CuMg$_{2}$InSe$_{4}$ (space group Cm, No. 8)
functional: r2SCAN+rVV10
enthalpy of formation: -1.0 eV atom⁻¹